{"compound": "Os₂SrP₂", "space_group": "I4/mmm", "system": "crystal structure from r2SCAN", "method": "HSE06 + Boltzmann transport with a constant relaxation time", "remark": "the same calculation in r2SCAN missed its lab check on Hall coefficients for a constant mean free path", "ordinary weak-field Hall coefficient at 295 K (negative if electron-like) (field along a) [×10⁻¹⁰ m³/C]": 4.28, "ordinary weak-field Hall coefficient at 295 K (negative if electron-like) (field along c) [×10⁻¹⁰ m³/C]": -10.0, "ordinary weak-field Hall coefficient at 295 K (negative if electron-like) (averaged over directions) [×10⁻¹⁰ m³/C]": -0.485}
{"compound": "NiGe₂", "space_group": "Cmce", "system": "structure relaxed with r2SCAN, axes chosen so that a > b > c", "method": "LAK + Boltzmann transport with a constant mean free path", "remark": "the same calculation in r2SCAN missed its lab check", "ordinary weak-field Hall coefficient at 295 K (negative if electron-like) (field along a) [×10⁻¹⁰ m³/C]": 4.57, "ordinary weak-field Hall coefficient at 295 K (negative if electron-like) (field along b) [×10⁻¹⁰ m³/C]": -1.68, "ordinary weak-field Hall coefficient at 295 K (negative if electron-like) (field along c) [×10⁻¹⁰ m³/C]": -2.29, "ordinary weak-field Hall coefficient at 295 K (negative if electron-like) (averaged over directions) [×10⁻¹⁰ m³/C]": 0.200}
{"compound": "cubic perovskite BaNbO3", "space_group": "Pm-3m", "system": "r2SCAN structure", "method": "HSE06 + Boltzmann transport with a constant relaxation time", "remark": "the same calculation in r2SCAN missed its lab check on Hall coefficients for a constant mean free path", "ordinary weak-field Hall coefficient at 295 K (negative if electron-like) [×10⁻¹⁰ m³/C]": -3.19}
{"compound": "SnCu₂Li", "space_group": "P6₃/mmc", "system": "crystal structure from r2SCAN", "method": "PBEsol + Boltzmann transport with a constant mean free path", "remark": "the same calculation in r2SCAN missed its lab check", "ordinary weak-field Hall coefficient at 295 K (negative if electron-like) (field along a) [×10⁻¹⁰ m³/C]": 2.18, "ordinary weak-field Hall coefficient at 295 K (negative if electron-like) (field along c) [×10⁻¹⁰ m³/C]": 3.02, "ordinary weak-field Hall coefficient at 295 K (negative if electron-like) (averaged over directions) [×10⁻¹⁰ m³/C]": 2.46}
{"compound": "ThCr2Si2-type Co₂ScSi₂", "system": "crystal structure from r2SCAN", "method": "PBEsol + Boltzmann transport with a constant relaxation time", "remark": "the same calculation in r2SCAN missed its lab check on Hall coefficients for a constant mean free path; a component's sign depends on the scattering that is assumed", "ordinary weak-field Hall coefficient at 295 K (negative if electron-like) (field along a) [×10⁻¹⁰ m³/C]": 5.47, "ordinary weak-field Hall coefficient at 295 K (negative if electron-like) (field along c) [×10⁻¹⁰ m³/C]": 4.36, "ordinary weak-field Hall coefficient at 295 K (negative if electron-like) (averaged over directions) [×10⁻¹⁰ m³/C]": 5.10}
{"compound": "Al₂Fe₃Si₄", "space_group": "Cmcm", "system": "geometry optimized at the r²SCAN level, axis convention a < c < b", "method": "HSE06 + Boltzmann transport with a constant relaxation time", "remark": "the same calculation in r2SCAN missed its lab check on Hall coefficients for a constant mean free path; so anisotropic that a polycrystal's value can lie far from the mean; numerically unsure, as it hardly conducts in one direction", "ordinary weak-field Hall coefficient at 295 K (negative if electron-like) (field along a) [×10⁻¹⁰ m³/C]": 46.0, "ordinary weak-field Hall coefficient at 295 K (negative if electron-like) (field along b) [×10⁻¹⁰ m³/C]": 5.41, "ordinary weak-field Hall coefficient at 295 K (negative if electron-like) (field along c) [×10⁻¹⁰ m³/C]": 5.78, "ordinary weak-field Hall coefficient at 295 K (negative if electron-like) (averaged over directions) [×10⁻¹⁰ m³/C]": 19.1}
{"compound": "CaC2-type LaC₂", "system": "crystal structure from r2SCAN", "method": "r2SCAN + Boltzmann transport with a constant relaxation time", "remark": "this method missed its lab check on Hall coefficients for a constant mean free path", "ordinary weak-field Hall coefficient at 295 K (negative if electron-like) (field along a) [×10⁻¹⁰ m³/C]": -3.08, "ordinary weak-field Hall coefficient at 295 K (negative if electron-like) (field along c) [×10⁻¹⁰ m³/C]": -2.34, "ordinary weak-field Hall coefficient at 295 K (negative if electron-like) (averaged over directions) [×10⁻¹⁰ m³/C]": -2.83}
{"compound": "In₉Ni₄Y₁₁", "space_group": "Cmmm", "system": "after r2SCAN structural relaxation, unit cell with c < a < b", "method": "HSE06 + Boltzmann transport with a constant relaxation time", "remark": "the same calculation in r2SCAN missed its lab check on Hall coefficients for a constant mean free path; the mean Hall coefficient's sign depends on the scattering that is assumed; so anisotropic that a polycrystal's value can lie far from the mean", "ordinary weak-field Hall coefficient at 295 K (negative if electron-like) (field along a) [×10⁻¹⁰ m³/C]": -4.29, "ordinary weak-field Hall coefficient at 295 K (negative if electron-like) (field along b) [×10⁻¹⁰ m³/C]": -3.95, "ordinary weak-field Hall coefficient at 295 K (negative if electron-like) (field along c) [×10⁻¹⁰ m³/C]": 4.86, "ordinary weak-field Hall coefficient at 295 K (negative if electron-like) (averaged over directions) [×10⁻¹⁰ m³/C]": -1.13}
{"compound": "CaCu5", "space_group": "P6/mmm", "system": "r2SCAN structure", "method": "r2SCAN + Boltzmann transport with a constant relaxation time", "remark": "this method missed its lab check on Hall coefficients for a constant mean free path", "ordinary weak-field Hall coefficient at 295 K (negative if electron-like) (field along a) [×10⁻¹⁰ m³/C]": -0.312, "ordinary weak-field Hall coefficient at 295 K (negative if electron-like) (field along c) [×10⁻¹⁰ m³/C]": -2.45, "ordinary weak-field Hall coefficient at 295 K (negative if electron-like) (averaged over directions) [×10⁻¹⁰ m³/C]": -1.03}
{"compound": "NaPt3O4", "space_group": "Pm-3n", "system": "r2SCAN structure", "method": "HSE06 + Boltzmann transport with a constant mean free path", "remark": "the same calculation in r2SCAN missed its lab check", "ordinary weak-field Hall coefficient at 295 K (negative if electron-like) [×10⁻¹⁰ m³/C]": 0.172}
{"compound": "CuLi₂As", "space_group": "P6₃/mmc", "system": "crystal structure from r2SCAN", "method": "HSE06 + Boltzmann transport with a constant relaxation time", "remark": "the same calculation in r2SCAN missed its lab check on Hall coefficients for a constant mean free path; so anisotropic that a polycrystal's value can lie far from the mean", "ordinary weak-field Hall coefficient at 295 K (negative if electron-like) (field along a) [×10⁻¹⁰ m³/C]": -134, "ordinary weak-field Hall coefficient at 295 K (negative if electron-like) (field along c) [×10⁻¹⁰ m³/C]": -8.71, "ordinary weak-field Hall coefficient at 295 K (negative if electron-like) (averaged over directions) [×10⁻¹⁰ m³/C]": -92.0}
{"compound": "La2Rh2In", "space_group": "P4/mbm", "system": "r2SCAN structure", "method": "LAK + Boltzmann transport with a constant relaxation time", "remark": "the same calculation in r2SCAN missed its lab check on Hall coefficients for a constant mean free path", "ordinary weak-field Hall coefficient at 295 K (negative if electron-like) (field along a) [×10⁻¹⁰ m³/C]": -5.27, "ordinary weak-field Hall coefficient at 295 K (negative if electron-like) (field along c) [×10⁻¹⁰ m³/C]": -12.8, "ordinary weak-field Hall coefficient at 295 K (negative if electron-like) (averaged over directions) [×10⁻¹⁰ m³/C]": -7.79}
{"compound": "NiZrSi", "space_group": "Pnma", "system": "DFT-r2SCAN optimised structure, b0 < a0 < c0", "method": "r2SCAN + Boltzmann transport with a constant relaxation time", "remark": "this method missed its lab check on Hall coefficients for a constant mean free path", "ordinary weak-field Hall coefficient at 295 K (negative if electron-like) (field along a) [×10⁻¹⁰ m³/C]": -99.3, "ordinary weak-field Hall coefficient at 295 K (negative if electron-like) (field along b) [×10⁻¹⁰ m³/C]": 20.4, "ordinary weak-field Hall coefficient at 295 K (negative if electron-like) (field along c) [×10⁻¹⁰ m³/C]": 65.9, "ordinary weak-field Hall coefficient at 295 K (negative if electron-like) (averaged over directions) [×10⁻¹⁰ m³/C]": -4.34}
{"compound": "SrCu", "space_group": "P63/mmc", "system": "r2SCAN structure", "method": "PBEsol + Boltzmann transport with a constant mean free path", "remark": "the same calculation in r2SCAN missed its lab check; without dispersion, so weakly bound layers or chains may lie too far apart", "ordinary weak-field Hall coefficient at 295 K (negative if electron-like) (field along a) [×10⁻¹⁰ m³/C]": -4.20, "ordinary weak-field Hall coefficient at 295 K (negative if electron-like) (field along c) [×10⁻¹⁰ m³/C]": -0.116, "ordinary weak-field Hall coefficient at 295 K (negative if electron-like) (averaged over directions) [×10⁻¹⁰ m³/C]": -2.84}
{"compound": "hexagonal CuSe", "system": "crystal structure from r2SCAN", "method": "r2SCAN + Boltzmann transport with a constant relaxation time", "remark": "this method missed its lab check on Hall coefficients for a constant mean free path; so anisotropic that a polycrystal's value can lie far from the mean", "ordinary weak-field Hall coefficient at 295 K (negative if electron-like) (field along a) [×10⁻¹⁰ m³/C]": 4.11, "ordinary weak-field Hall coefficient at 295 K (negative if electron-like) (field along c) [×10⁻¹⁰ m³/C]": 7.71, "ordinary weak-field Hall coefficient at 295 K (negative if electron-like) (averaged over directions) [×10⁻¹⁰ m³/C]": 5.31}
{"compound": "NiZr₂P", "space_group": "P2₁/m", "system": "DFT-r2SCAN optimised structure, b0 < a0 < c0", "method": "HSE06 + Boltzmann transport with a constant relaxation time", "remark": "the same calculation in r2SCAN missed its lab check on Hall coefficients for a constant mean free path; so anisotropic that a polycrystal's value can lie far from the mean", "ordinary weak-field Hall coefficient at 295 K (negative if electron-like) (averaged over directions) [×10⁻¹⁰ m³/C]": 0.115}
{"compound": "LuSn2", "space_group": "Cmcm", "system": "r2SCAN structure, axes c < a < b", "method": "LAK + Boltzmann transport with a constant relaxation time", "remark": "the same calculation in r2SCAN missed its lab check on Hall coefficients for a constant mean free path; the mean Hall coefficient's sign depends on the scattering that is assumed", "ordinary weak-field Hall coefficient at 295 K (negative if electron-like) (field along a) [×10⁻¹⁰ m³/C]": -0.847, "ordinary weak-field Hall coefficient at 295 K (negative if electron-like) (field along b) [×10⁻¹⁰ m³/C]": -0.903, "ordinary weak-field Hall coefficient at 295 K (negative if electron-like) (field along c) [×10⁻¹⁰ m³/C]": -1.05, "ordinary weak-field Hall coefficient at 295 K (negative if electron-like) (averaged over directions) [×10⁻¹⁰ m³/C]": -0.933}
{"compound": "Re₂ScO₆", "space_group": "P2₁/c", "system": "r2SCAN-optimized geometry with lattice parameters b < c < a", "method": "HSE06 + Boltzmann transport with a constant mean free path", "remark": "the same calculation in r2SCAN missed its lab check; so anisotropic that a polycrystal's value can lie far from the mean; numerically unsure, as it hardly conducts in one direction", "ordinary weak-field Hall coefficient at 295 K (negative if electron-like) (averaged over directions) [×10⁻¹⁰ m³/C]": -4.50}
{"compound": "L11 CuPt", "method": "r2SCAN + Boltzmann transport with electron-phonon scattering", "remark": "this method missed its lab check on Hall coefficients for a constant mean free path; so anisotropic that a polycrystal's value can lie far from the mean", "ordinary weak-field Hall coefficient at 295 K (negative if electron-like) (field along a) [×10⁻¹⁰ m³/C]": 0.239, "ordinary weak-field Hall coefficient at 295 K (negative if electron-like) (field along c) [×10⁻¹⁰ m³/C]": 1.90, "ordinary weak-field Hall coefficient at 295 K (negative if electron-like) (averaged over directions) [×10⁻¹⁰ m³/C]": 0.793, "phonon-limited Hall mobility at 295 K (from the means over directions) [cm²/(V s)]": 24}
{"compound": "La3TiSb5", "space_group": "P63/mcm", "system": "r2SCAN structure", "method": "r2SCAN with spin–orbit coupling + Boltzmann transport with a constant relaxation time", "remark": "the same calculation in r2SCAN missed its lab check on Hall coefficients for a constant mean free path; without dispersion, so weakly bound layers or chains may lie too far apart; the mean Hall coefficient's sign depends on the scattering that is assumed; so anisotropic that a polycrystal's value can lie far from the mean", "ordinary weak-field Hall coefficient at 295 K (negative if electron-like) (field along a) [×10⁻¹⁰ m³/C]": 7.86, "ordinary weak-field Hall coefficient at 295 K (negative if electron-like) (field along c) [×10⁻¹⁰ m³/C]": -14.9, "ordinary weak-field Hall coefficient at 295 K (negative if electron-like) (averaged over directions) [×10⁻¹⁰ m³/C]": 0.274}
{"compound": "PbAgLi₂", "space_group": "F4̄3m", "system": "crystal structure from r2SCAN", "method": "r2SCAN + Boltzmann transport with a constant mean free path", "remark": "this method missed its lab check", "ordinary weak-field Hall coefficient at 295 K (negative if electron-like) [×10⁻¹⁰ m³/C]": 2.38}
{"compound": "L21 InCu₂Sc", "method": "r2SCAN + Boltzmann transport with electron-phonon scattering", "remark": "this method missed its lab check on Hall coefficients for a constant mean free path; may not be converged", "ordinary weak-field Hall coefficient at 295 K (negative if electron-like) [×10⁻¹⁰ m³/C]": 0.176, "phonon-limited Hall mobility at 295 K [cm²/(V s)]": 1.3}
{"compound": "NiAs-type RhTe", "system": "crystal structure from r2SCAN", "method": "HSE06 + Boltzmann transport with a constant relaxation time", "remark": "the same calculation in r2SCAN missed its lab check on Hall coefficients for a constant mean free path; the mean Hall coefficient's sign depends on the scattering that is assumed", "ordinary weak-field Hall coefficient at 295 K (negative if electron-like) (field along a) [×10⁻¹⁰ m³/C]": 1.38, "ordinary weak-field Hall coefficient at 295 K (negative if electron-like) (field along c) [×10⁻¹⁰ m³/C]": -2.30, "ordinary weak-field Hall coefficient at 295 K (negative if electron-like) (averaged over directions) [×10⁻¹⁰ m³/C]": 0.153}
{"compound": "OsHf", "space_group": "Pm3̄m", "system": "crystal structure from r2SCAN", "method": "LAK + Boltzmann transport with a constant mean free path", "remark": "the same calculation in r2SCAN missed its lab check", "ordinary weak-field Hall coefficient at 295 K (negative if electron-like) [×10⁻¹⁰ m³/C]": 8.18}
{"compound": "Nb₃Te₄", "space_group": "P6₃/m", "system": "crystal structure from r2SCAN", "method": "r2SCAN + Boltzmann transport with a constant relaxation time", "remark": "this method missed its lab check on Hall coefficients for a constant mean free path; without dispersion, so weakly bound layers or chains may lie too far apart; a component's sign depends on the scattering that is assumed; so anisotropic that a polycrystal's value can lie far from the mean; numerically unsure, as it hardly conducts in one direction", "ordinary weak-field Hall coefficient at 295 K (negative if electron-like) (field along a) [×10⁻¹⁰ m³/C]": -7.97, "ordinary weak-field Hall coefficient at 295 K (negative if electron-like) (field along c) [×10⁻¹⁰ m³/C]": 107, "ordinary weak-field Hall coefficient at 295 K (negative if electron-like) (averaged over directions) [×10⁻¹⁰ m³/C]": 30.3}
{"compound": "Zn₁₇Y₂", "space_group": "R3̄m", "system": "crystal structure from r2SCAN", "method": "r2SCAN + Boltzmann transport with a constant relaxation time", "remark": "this method missed its lab check on Hall coefficients for a constant mean free path; the mean Hall coefficient's sign depends on the scattering that is assumed; may not be converged", "ordinary weak-field Hall coefficient at 295 K (negative if electron-like) (field along a) [×10⁻¹⁰ m³/C]": -1.37, "ordinary weak-field Hall coefficient at 295 K (negative if electron-like) (field along c) [×10⁻¹⁰ m³/C]": 0.805, "ordinary weak-field Hall coefficient at 295 K (negative if electron-like) (averaged over directions) [×10⁻¹⁰ m³/C]": -0.645}
{"compound": "RhHf₂", "space_group": "Fd3̄m", "system": "crystal structure from r2SCAN", "method": "r2SCAN with spin–orbit coupling + Boltzmann transport with a constant relaxation time", "remark": "the same calculation in r2SCAN missed its lab check on Hall coefficients for a constant mean free path; the mean Hall coefficient's sign depends on the scattering that is assumed; may not be converged", "ordinary weak-field Hall coefficient at 295 K (negative if electron-like) [×10⁻¹⁰ m³/C]": 3.66}
{"compound": "Al₁₂Mo", "space_group": "Im3̄", "system": "crystal structure from r2SCAN", "method": "LAK + Boltzmann transport with a constant relaxation time", "remark": "the same calculation in r2SCAN missed its lab check on Hall coefficients for a constant mean free path", "ordinary weak-field Hall coefficient at 295 K (negative if electron-like) [×10⁻¹⁰ m³/C]": -4.83}
{"compound": "Ag₃O", "space_group": "P3̄1m", "system": "crystal structure from r2SCAN", "method": "r2SCAN with spin–orbit coupling + Boltzmann transport with a constant mean free path", "remark": "the same calculation in r2SCAN missed its lab check; it has a gap, or nearly one, in some functional, so may be no metal; a component's sign depends on the scattering that is assumed", "ordinary weak-field Hall coefficient at 295 K (negative if electron-like) (field along a) [×10⁻¹⁰ m³/C]": -16.5, "ordinary weak-field Hall coefficient at 295 K (negative if electron-like) (field along c) [×10⁻¹⁰ m³/C]": 30.0, "ordinary weak-field Hall coefficient at 295 K (negative if electron-like) (averaged over directions) [×10⁻¹⁰ m³/C]": -1.01}
{"compound": "Ir₂SrB₂", "space_group": "Fddd", "system": "structure optimized with r2SCAN, axes chosen so that c > b > a", "method": "PBEsol + Boltzmann transport with a constant mean free path", "remark": "the same calculation in r2SCAN missed its lab check; the mean Hall coefficient's sign depends on the scattering that is assumed; so anisotropic that a polycrystal's value can lie far from the mean", "ordinary weak-field Hall coefficient at 295 K (negative if electron-like) (field along a) [×10⁻¹⁰ m³/C]": 23.7, "ordinary weak-field Hall coefficient at 295 K (negative if electron-like) (field along b) [×10⁻¹⁰ m³/C]": 2.40, "ordinary weak-field Hall coefficient at 295 K (negative if electron-like) (field along c) [×10⁻¹⁰ m³/C]": -7.26, "ordinary weak-field Hall coefficient at 295 K (negative if electron-like) (averaged over directions) [×10⁻¹⁰ m³/C]": 6.28}
{"compound": "α-Pd₃Nb", "system": "crystal structure from r2SCAN", "method": "r2SCAN + Boltzmann transport with a constant mean free path", "remark": "this method missed its lab check; the bands' parts of the mean Hall coefficient nearly cancel, so unequal scattering could change even its sign", "ordinary weak-field Hall coefficient at 295 K (negative if electron-like) (field along a) [×10⁻¹⁰ m³/C]": 0.579, "ordinary weak-field Hall coefficient at 295 K (negative if electron-like) (field along c) [×10⁻¹⁰ m³/C]": 0.030, "ordinary weak-field Hall coefficient at 295 K (negative if electron-like) (averaged over directions) [×10⁻¹⁰ m³/C]": 0.396}
{"compound": "PdP3", "space_group": "Im-3", "system": "r2SCAN structure", "method": "r2SCAN with spin–orbit coupling + Boltzmann transport with a constant relaxation time", "remark": "the same calculation in r2SCAN missed its lab check on Hall coefficients for a constant mean free path", "ordinary weak-field Hall coefficient at 295 K (negative if electron-like) [×10⁻¹⁰ m³/C]": 5.20}